Calculated properties

Q: What does DFT (r2SCAN) give for the (110) surface of CuHg₂Pd₂Pt [P4mm, tetragonal]?
A: The surface energy is 1.1 J/m².

Q: What does DFT (r2SCAN) give for the (011̄2) surface of Al₂MnNiO₆ [R3, rhombohedral] (remark: may be polar)?
A: The surface energy is 1.6 J/m².

Task: estimate the DFT (PBEsol) result for the (01-15) surface of ZrTa2N2 [R-3m].
Answer: surface energy 1.9 J/m²

Task: estimate the DFT (r2SCAN) result for the (112̄0) surface of AlLi₄Pm₂Tl [R3̄m, rhombohedral].
Answer: surface energy 0.9 J/m²